According to r2SCAN, Al0.67Sc0.33N in the flat-layer P6_3/mmc-type hexagonal structure (planarity imposed), 16.7% of cation sites occupied by Ga (cell and ions relaxed to zero stress, single Al24Sc16Ga8N48 SQS cell) (remark: not checked against measurements) has an energy referenced to the wurtzite polymorph of 131.3 meV per formula unit.

According to r2SCAN, cubic zinc-blende Al0.83Sc0.17N with 16.7% of the cations substituted by In (cell and ions relaxed to zero stress, single Al32Sc8In8N48 SQS cell) (remark: not checked against measurements) has an energy referenced to the wurtzite polymorph of 61.2 meV per formula unit.

According to PBEsol, cubic zinc-blende AlN with 8.33% of the cations substituted by B (cell and ions relaxed to zero stress, single Al44B4N48 SQS cell) (remark: not checked against measurements) has an energy referenced to the wurtzite polymorph of 41.6 meV per formula unit.

According to HSE06 on r²SCAN+rVV10 geometries, layered hexagonal (held flat) GaN with Ca on 4.17% of the cation sites and Hf on 4.17% of the cation sites (stress-free, one quasi-random Ga44Ca2Hf2N48 cell) (remark: not checked against measurements) has an energy referenced to the wurtzite polymorph of 414.9 meV per formula unit.